Computed values

G0W0@r2SCAN gives SiC in Cmc21 (start: r²SCAN, carriers: holes) a hole mass m_h at the G_0W_0 level (min. over directions) of 0.67 m0, a hole mass m_h at the G_0W_0 level (max. over directions) of 11.33 m0, an assured m*_DOS,h (G₀W₀) of 1.64 m0, a hole complexity factor (G0W0) of 1.4 and an assured G₀W₀ valence-band complexity factor of 1.4.

G0W0@r2SCAN predicts that NbSbO4 in Pna21 (start: r²SCAN, carriers: holes) has a hole mass m_h at the G_0W_0 level (min. over directions) of 1.54 m0, a hole mass m_h at the G_0W_0 level (max. over directions) of 5.91 m0, an assured m*_DOS,h (G₀W₀) of 5.01 m0, a hole complexity factor (G0W0) of 2.6 and an assured G₀W₀ valence-band complexity factor of 2.6.

G0W0@r2SCAN gives rhombohedral ZnInSbTe in R3m (start: r²SCAN, carriers: holes) a hole mass m_h at the G_0W_0 level (min. over directions) of 0.13 m0, a hole mass m_h at the G_0W_0 level (max. over directions) of 1.14 m0, an assured m*_DOS,h (G₀W₀) of 0.23 m0, a hole complexity factor (G0W0) of 1.4 and an assured G₀W₀ valence-band complexity factor of 1.4.

G0W0@r2SCAN gives orthorhombic Ca2GeTeO7 in Imma (start: r²SCAN, carriers: holes) a hole mass m_h at the G_0W_0 level (min. over directions) of 1.08 m0, a hole mass m_h at the G_0W_0 level (max. over directions) of 5.89 m0, an assured m*_DOS,h (G₀W₀) of 3.17 m0, a hole complexity factor (G0W0) of 2.5 and an assured G₀W₀ valence-band complexity factor of 2.5.

G0W0@r2SCAN gives Lu2Zr4O11 in Cm (start: r²SCAN, carriers: holes) a hole mass m_h at the G_0W_0 level (min. over directions) of 1.68 m0, a hole mass m_h at the G_0W_0 level (max. over directions) of 2.95 m0, an assured m*_DOS,h (G₀W₀) of 2.48 m0, a hole complexity factor (G0W0) of 1.8 and an assured G₀W₀ valence-band complexity factor of 1.7.

G0W0@HSE06 predicts that rhombohedral RhIrSe3 in R-3 (start: HSE06, carriers: holes) has a hole mass m_h at the G_0W_0 level (min. over directions) of 0.48 m0, a hole mass m_h at the G_0W_0 level (max. over directions) of 0.58 m0, an assured m*_DOS,h (G₀W₀) of 0.47 m0, a hole complexity factor (G0W0) of 0.8 and an assured G₀W₀ valence-band complexity factor of 0.8.

G0W0@r2SCAN gives hexagonal SrIn2P2 in P63/mmc (start: r²SCAN, carriers: holes) a hole mass m_h at the G_0W_0 level (min. over directions) of 0.09 m0, a hole mass m_h at the G_0W_0 level (max. over directions) of 0.64 m0, an assured m*_DOS,h (G₀W₀) of 0.31 m0, a hole complexity factor (G0W0) of 1.9 and an assured G₀W₀ valence-band complexity factor of 1.9.

G0W0@r2SCAN gives W7Te12S14 in P3 (start: r²SCAN, carriers: holes) a hole mass m_h at the G_0W_0 level (min. over directions) of 0.61 m0, a hole mass m_h at the G_0W_0 level (max. over directions) of 7.68 m0, an assured m*_DOS,h (G₀W₀) of 4.02 m0, a hole complexity factor (G0W0) of 9.8 and an assured G₀W₀ valence-band complexity factor of 9.8.

G0W0@r2SCAN predicts that ZrSnSi2Se6 in P-31c (start: r²SCAN, carriers: holes) has a hole mass m_h at the G_0W_0 level (min. over directions) of 0.78 m0, a hole mass m_h at the G_0W_0 level (max. over directions) of 2.06 m0, an assured m*_DOS,h (G₀W₀) of 4.61 m0, a hole complexity factor (G0W0) of 12.3 and an assured G₀W₀ valence-band complexity factor of 11.8.

G0W0@r2SCAN predicts that trigonal ScGeSe3 in P-31m (start: r²SCAN, carriers: holes) has a hole mass m_h at the G_0W_0 level (min. over directions) of 0.78 m0, a hole mass m_h at the G_0W_0 level (max. over directions) of 1.72 m0, an assured m*_DOS,h (G₀W₀) of 1.06 m0, a hole complexity factor (G0W0) of 5.7 and an assured G₀W₀ valence-band complexity factor of 1.8.

G0W0@r2SCAN predicts that tetragonal ordered InSb0.25P0.75 in P-4m2 (start: r²SCAN, carriers: holes) has a hole mass m_h at the G_0W_0 level (min. over directions) of 0.20 m0, a hole mass m_h at the G_0W_0 level (max. over directions) of 0.75 m0, an assured m*_DOS,h (G₀W₀) of 0.26 m0, a hole complexity factor (G0W0) of 1.0 and an assured G₀W₀ valence-band complexity factor of 1.0.

G0W0@r2SCAN predicts that CdSiAs2 in P-42c (start: r²SCAN, carriers: holes) has a hole mass m_h at the G_0W_0 level (min. over directions) of 0.16 m0, a hole mass m_h at the G_0W_0 level (max. over directions) of 0.46 m0, an assured m*_DOS,h (G₀W₀) of 0.29 m0, a hole complexity factor (G0W0) of 1.1 and an assured G₀W₀ valence-band complexity factor of 1.1.

G0W0@r2SCAN predicts that SrPb4SeS4 in I4/m (start: r²SCAN, carriers: holes) has a hole mass m_h at the G_0W_0 level (min. over directions) of 0.32 m0, a hole mass m_h at the G_0W_0 level (max. over directions) of 0.59 m0, an assured m*_DOS,h (G₀W₀) of 2.15 m0, a hole complexity factor (G0W0) of 10.2 and an assured G₀W₀ valence-band complexity factor of 10.2.

G0W0@r2SCAN gives orthorhombic zinc tin phosphide (ZnSnP2) in Pmc21 (start: r²SCAN, carriers: holes) a hole mass m_h at the G_0W_0 level (min. over directions) of 0.48 m0, a hole mass m_h at the G_0W_0 level (max. over directions) of 0.96 m0, an assured m*_DOS,h (G₀W₀) of 0.62 m0, a hole complexity factor (G0W0) of 0.9 and an assured G₀W₀ valence-band complexity factor of 0.9.